Computed values

PtSe$_2$ monolayer supported on a polar α-In$_2$Se$_3$-like In$_2$Te$_3$ monolayer, 2×2/√3×√3 interface, twist θ = 30°, polar sheet strained to commensurability, its P away from PtSe$_2$, contact on its CN = 6 side; rev-vdW-DF2 with spin-orbit coupling (remark: not checked against measurements); conduction band offset of PtSe$_2$ relative to the polar layer: 0.544 eV; PtSe$_2$ conduction band edge position versus the vacuum level outside the polar layer's bottom surface: -3.632 eV